Calculated properties

gas-phase ligand exchange PtH(MeCp)(CH3)2 + SiH4 → PtH2(MeCp)(CH3) + SiH3CH3; r2SCAN-D4 on a saddle from the learned potential OrbMol-v2 (remark: not checked against measurements; DFT didn't confirm this saddle); electronic energy of the singlet transition state relative to the separated reactants 143.1 kJ/mol
beta-Si3N4, Hf at the Si position complexed with a Si-on-N antisite, charge -2, spin 1/2, on the N site with 3 Si at a mean 1.74 Å, about C1 symmetry, nucleus: Si with 3 N at 1.75 to 1.87 Å and 1 Si at 2.46 Å, 2.46 Å from the atom with the most spin; r2SCAN on HSE06 geometries (remark: the isotropic part lacks core polarization); isotropic ²⁹Si hyperfine parameter A_iso 5.93 MHz; b(²⁹Si) (A∥ = a + 2b) -1.25 MHz
wurtzite AlN (space group P63mc), Li on Al's site next to Ti on Al's site, charge 0, spin 1/2, about Cs symmetry, nucleus: N with 3 Al at 1.89 Å and 1 Li at 2.34 Å, with the most spin; r2SCAN on HSE06 geometries (remark: in a test radical the isotropic part was over 25% off the all-electron value); ¹⁴N isotropic hyperfine coupling constant 40.7 MHz; ¹⁴N anisotropic hyperfine constant b (A∥ = a + 2b) 32.6 MHz
amorphous InGaZnO4 with 6.9 OH/nm², band of the bend of OH bonded to two Zn (the lower in wavenumber of 2 such; one mode per cell) at the reacting site before the step O-SiH3* + H2O → O-SiH2(OH)* + H2 (earlier: SiH3(NiPr2) binds at O-H and loses NiPr2 as HNiPr2), 1.2 nm² cell; rev-vdW-DF2 (remark: such values missed their lab check in r2SCAN+rVV10; one small patch, and a learned potential made the glass); band position (harmonic approximation) 704 cm^-1
amorphous Ga-Zn mixed oxide with a molar Ga-to-Zn ratio of 5:1, O atom (neighbours Ga at 1.84 Å (which has 4 O), Ga at 1.85 Å (4 O), Ga at 2.15 Å (5 O)), defect-free, quenched sample 1, 1 eV broadening, energy scale calibrated to ZnO's measured peak; LAK with a full core hole on r2SCAN geometries (remark: not checked against measurements; a learned potential made the glass); maximum cross-section σ_max of the 1st of 3 O K-edge absorption peaks 1.20 Mb; oxygen K-edge photoabsorption cross section at peak 2 of 3 0.93 Mb; O K-edge XANES intensity at the top of peak 3 of 3 (as a cross section) 0.65 Mb
a shorted capacitor of wurtzite ZnO (0001) between Hf-ended HfN(111) electrodes, 8 cation planes thick, rock-salt HfN strained to fit the film, single domain, planes counted from the interface that the polarization points away from; r2SCAN+rVV10 (remark: not checked against measurements; an interface reacted); out-of-plane polar displacement of cations relative to anions in cation layer 7 0.73 Å; out-of-plane polar displacement of cations relative to anions in cation layer 8 -2.05 Å
shorted capacitor of monoclinic (P21/c) HfO2 (001) between RuAl(110) electrodes, 8 cation planes thick, clamped to the polar phase's lattice, twofold axis a along the polar phase's long axis, CsCl-type RuAl strained to fit the film, abrupt single-domain model; HSE06 band edges on the r2SCAN+rVV10 line-up (remark: this method missed its lab check); two-interface average electron barrier Φe 1.95 eV; hole barrier height averaged over both interfaces 3.81 eV
atomic H adsorbed on Mo(321) precovered with 12.6 NH per nm², 1.11 nm² cell; rev-vdW-DF2; q_Bader(ads) -0.39 e; ΔΦ_ads -0.03 eV; wavenumber of the stiffest harmonic adsorbate mode 1335 cm^-1
amorphous In-Zn mixed oxide with a molar In-to-Zn ratio of 2:1, Zn atom (bonded to 4 O at 1.92 to 2.10 Å), defect-free, quenched sample 5; r2SCAN with semicore states (remark: such values missed their lab check; a learned potential made the glass); ⁶⁷Zn NQCC (C_Q) 22.9 MHz
surface reaction NH2N_ads → NHN_ads + H_ads on single-crystal Pt(111); harmonic transition-state theory on r2SCAN+rVV10//rev-vdW-DF2 (remark: the same calculation in rev-vdW-DF2 missed its lab check on barriers); log10 of the forward rate coefficient in s⁻¹ at 200 °C 4.3; log10 of the forward rate coefficient in s⁻¹ at 300 °C 5.9; log10 of the forward rate coefficient in s⁻¹ at 400 °C 7.0; common logarithm of the rate constant of the back reaction in s⁻¹ per site, at 300 °C and unit coverages 4.8
diamond cubic Si, substitutional Au atom complexed with a substitutional Te atom, charge 0, spin 1/2, about Cs symmetry, nucleus: Si with 4 Si at 2.34 to 2.36 Å, 5.77 Å from the atom with the most spin, mean of 2 alike; PBEsol on HSE06 geometries (remark: the isotropic part lacks core polarization); isotropic ²⁹Si hyperfine parameter A_iso -8.66 MHz; b(²⁹Si) (A∥ = a + 2b) -2.19 MHz
bare monoclinic ZrO2(-111), ordered monolayer of the sulfonic acid C6H6O3S (R-SO3H → RSO3* + H*, R = phenyl, H* on a surface anion); optB88-vdW on rev-vdW-DF2 geometries (remark: not checked against measurements; a small difference, which magnifies errors); incremental reaction energy per added molecule (2.25 → 4.51 nm⁻², negative if exothermic) -1.9 eV
polar orthorhombic Hf0.5Zr0.5O2 (space group Pca2_1) with 3.12% of the cations replaced by Ca and 3.12% by W, stress-free, one quasi-random Hf15Zr15CaWO64 cell, lowest unconstrained path found for polarization reversal in 32 formula units; HSE06 on r2SCAN+rVV10 geometries; computed E_gap (at the transition state) 4.3 eV
Si vacancy containing 2 H atoms close to the interface between Si4O5N2 and the underlying Si(001), 3.4 Å into the Si from interface 1; DFT (r2SCAN) (remark: one site in one model; a nearby site is lower; a lower state of another sort isn't counted; not checked against measurements); binding energy (positive if bound) relative to 2 separate atoms of interstitial H 5.5 Å into the Si (Fermi level at the CBM of Si) 4.43 eV
low quartz (SiO2), C at the O position complexed with the Na interstitial, in its lowest form at each charge; hybrid DFT (HSE06) (remark: the supercell may bias an open shell's anisotropy; not checked against measurements); change in defect formation energy at -1.5% volumetric strain under hydrostatic deformation, charge state 0 74 meV; change in defect formation energy at +1.5% volumetric strain under hydrostatic deformation, charge state 0 -67 meV; change in defect formation energy at -2% biaxial strain in the (001) plane for charge state 0 192 meV; strain-induced shift in formation energy for the lowest-energy defect orientation, uniaxial stress along [100], -1% strain, q = 0 27 meV; strain-induced shift in formation energy for the lowest-energy defect orientation, uniaxial stress along [100], +1% strain, q = 0 -59 meV
amorphous In-Zn mixed oxide with a molar In-to-Zn ratio of 1:3, O atom (bonded to 3 In and 1 Zn; 2.88 Å from the defect) at an O vacancy holding one H (charge -1; as H on metal; the missing O was bonded to 2 In and 2 Zn; nearest metals Zn at 1.9 Å, In at 1.9 Å, Zn at 2.1 Å, In at 2.4 Å and Zn at 2.7 Å); HSE06 on r2SCAN geometries (remark: such values missed their lab check; a learned potential made the glass; it may ionize in a larger cell; metals trap two of the electrons, and in HSE06 such forms are almost never as stable as charge +1; the sign means little, as η is near 1); C_Q(¹⁷O) 3.36 MHz
3C-SiC (space group F-43m, No. 216), W at the Si position, 3C polytype, charge 0, spin 1, about Td symmetry, nucleus: C with 4 Si at 1.88 to 1.89 Å, 4.78 Å from the atom with the most spin, mean of 12 alike; r2SCAN on HSE06 geometries; net spin within the atom's Voronoi cell 0.005 electrons
hydroxylated m-HfO2(-111) with 2.3 terminal and 2.3 bridging OH groups per nm², band of the bend of OH bonded to two Hf (mixed with the Hf-O stretch of OH bonded to two Hf; the 4th highest in wavenumber of 4 such; one mode per cell) at the reacting site after the step O-HfCl3* + H2O → O-HfCl2(OH)* + HCl (earlier: HfCl4 binds at O-H and loses Cl as HCl), 1.3 nm² cell; DFT-PBEsol (remark: not checked against measurements; the product may have lower forms); infrared intensity per cell for polarization perpendicular to the surface 27 km/mol
Ti2AlN (space group P63/mmc), MAX-phase structure, in shear on (0001) along [2-1-10], other stresses relaxed; RPBE; Cauchy shear stress at 1.4% shear strain 1.71 GPa; Cauchy shear stress at 3.5% shear strain 4.20 GPa; Cauchy shear stress at 7% shear strain 7.95 GPa; Cauchy shear stress at 10.5% shear strain 10.8 GPa; Cauchy shear stress at 12.2% shear strain 11.8 GPa; Cauchy shear stress at 14% shear strain 12.5 GPa
SiHBr* → SiH* + Br* on the Si-terminated Mo5Si3(110) surface; r2SCAN+rVV10//rev-vdW-DF2 (remark: the same calculation in rev-vdW-DF2 missed its lab check); forward activation barrier from the adsorbed reactant 0.58 eV
hexagonal GaN, Os at the Ga position, charge +1, atom: Ga with 4 N at 1.93 to 1.98 Å, 3.2 Å from the defect; PBEsol ΔSCF on r2SCAN geometries (remark: such values missed their lab check, which had only other elements); Ga 2p BE shift vs. pristine crystal 0.37 eV
AlH2Cl* → AlHCl* + H* step on a θ-CuAl2(101) slab with mixed Al/Cu termination; RPBE//rev-vdW-DF2 (remark: this method puts whole depositions too far uphill); reaction energy with each species adsorbed separately -0.19 eV
diamond (C), substitutional Li atom, charge +1, spin 1, about C3v symmetry, nucleus: C with 4 C at 1.54 to 1.57 Å, 4.45 Å from the atom with the most spin, mean of 3 alike; hybrid DFT (HSE06) (remark: may be spin-contaminated); A_iso(¹³C) -7.90 MHz; ¹³C anisotropic hyperfine parameter b (A∥ = a + 2b) -1.68 MHz; net spin within the atom's Voronoi cell -0.026 electrons; spin-up minus spin-down s occupation in the atom's PAW sphere -0.003 electrons; spin-up minus spin-down p occupation in the atom's PAW sphere -0.018 electrons
Ga-site vacancy with H added, near the interface of Al2O3 on In0.5Ga0.5As(001) terminated by As, 5.4 Å into the In0.5Ga0.5As from interface 1, the upper As-terminated (001) face of In0.5Ga0.5As against Al2O3; HISS (remark: one site in one model; the defect moves or rebonds away from this site; not checked against measurements); final-minus-initial energy of the passivation reaction, exchanging atoms with molecular H2, at EF = Ev + Eg/2 of In0.5Ga0.5As 0.09 eV
amorphous Ga-Zn mixed oxide with a molar Ga-to-Zn ratio of 1:5, O atom (bonded to 1 Ga and 2 Zn; 3.69 Å from the defect) at interstitial H (charge +1; as a hydroxyl; nearest metals Zn at 2.4 Å, Zn at 2.5 Å, Zn at 2.6 Å, Zn at 2.6 Å and Ga at 2.8 Å); HSE06 on r2SCAN geometries (remark: such values missed their lab check; a learned potential made the glass); C_Q(¹⁷O) 5.07 MHz
In-Ga-Zn oxide (amorphous, 1:3:6 metal atomic ratio), O atom (bonded to 2 Ga and 1 Zn; 3.06 Å from the defect) at an O vacancy (charge +2; the missing O was bonded to 1 Ga and 2 Zn; nearest metals Zn at 1.8 Å, Ga at 2.4 Å, Zn at 2.5 Å, Zn at 2.7 Å and Ga at 2.8 Å); LAK on r2SCAN geometries (remark: such values missed their lab check; a learned potential made the glass; includes a lasting rearrangement of the glass); C_Q(¹⁷O) 4.22 MHz
β-Ga2O3 (space group C2/m), S on O's site, threefold (two octahedral Ga neighbors) O site, charge +2, S relaxed off the site, no free-carrier scattering, averaged over directions; HSE06 (partly with r2SCAN force constants) + T-matrix and Boltzmann transport (remark: the same calculation in r2SCAN missed its lab check on dopants that give free carriers; the defect's scattering is probably a little low); number density of defects degrading the 300 K lattice thermal conductivity by 10% 4.2e+19 cm⁻³; number density of defects degrading the 300 K lattice thermal conductivity by 50% 7.1e+20 cm⁻³
H_i defect in amorphous In-Sn-Zn oxide, cation ratio In:Sn:Zn = 1:1:1, Fermi level at the conduction band minimum, against ½H2; hybrid DFT (HSE06) (remark: a learned potential made the glass; not checked against measurements; some of its traps are shallow in r2SCAN, and may ionise in a larger cell); standard deviation of the formation energy over sites, charge state -1 0.48 eV
rutile SnO2, Zn at the Sn position complexed with Zn at the Sn position, charge -3, spin 1/2, about Cs symmetry, nucleus: Zn with 6 O at 2.01 to 2.15 Å, part of the defect, 2.15 Å from the atom with the most spin; hybrid DFT (HSE06) (remark: the isotropic part lacks core polarization); ⁶⁷Zn HFC tensor eigenvalue of least magnitude -7.92 MHz; intermediate-magnitude principal value of the ⁶⁷Zn hyperfine tensor -8.07 MHz; ⁶⁷Zn principal hyperfine coupling constant (largest in magnitude) -9.30 MHz
Fe_Zr defect in a free-standing 1T-ZrS2 monolayer; hybrid DFT (HSE06) (remark: one charge is never the lowest in HSE06 (negative U); such values missed their lab check); trap level Et − Ev (0/+) 0.67 eV; trap depth Ec − Et (0/+) 1.38 eV; CTL (+1/0) w.r.t. vacuum -6.44 eV; trap level Et − Ev (−/0) 0.54 eV; trap depth Ec − Et (−/0) 1.51 eV; CTL (0/-1) w.r.t. vacuum -6.57 eV
AbC AbC-stacked ZrSSe/HfSe2 heterobilayer with ZrSSe on top, ordered S-Zr-Se from the bottom, sites lettered from the bottom, anions in capitals, strained to a common lattice; r2SCAN+rVV10 (remark: not checked against measurements); vertical distance between the nearest atomic planes of adjacent layers 3.059 Å; change in electrostatic potential from the bottom vacuum to the top vacuum -77.0 mV; interlayer shear mode of rigid layers 16.2 cm^-1; interlayer breathing mode of rigid layers 31.6 cm^-1; bottom-to-top interlayer electron transfer Δn 0.55 ×10¹² cm⁻²
amorphous In-Ga mixed oxide with a molar In-to-Ga ratio of 2:1, O atom (bonded to 4 In at 2.12 to 2.25 Å), defect-free, quenched sample 3; LAK on r2SCAN geometries (remark: such values missed their lab check; a learned potential made the glass; the sign means little, as η is near 1); C_Q(¹⁷O) 2.56 MHz